crystalline CuRe on amorphous Al2O3 with 2 O/nm² between them by r2SCAN (remark: a learned potential made the glass) → vacuum work function of the separated metal slab 5.337 eV, unrelaxed W_sep 1.834 J/m2
LaLuO3(100) [Pnma] on top of FeCo(110) [Pm-3m] by r2SCAN+rVV10 (remark: this method missed its lab check) → clamped-ion relative permittivity of the film in the thickness direction 4.44
R-3m Bi2GeTe4(0001) on P21/m PbTi3O7(001) by r2SCAN+rVV10 → work of separation per unit area 0.31 J/m2, d_min (film–substrate) 3.19 Å, interface dipole Δ -0.20 eV
Ru2Si/Si(111) metal-semiconductor junction, with segregated Be by r2SCAN → interface energy per unit area 0.18 J/m2